## a single Y adatom on Rh(100)
DFT-PBEsol results
remark: the same calculation in r2SCAN+rVV10 missed its lab check on metal adatoms
adsorption energy from the free atom (negative if bound): -7.229 eV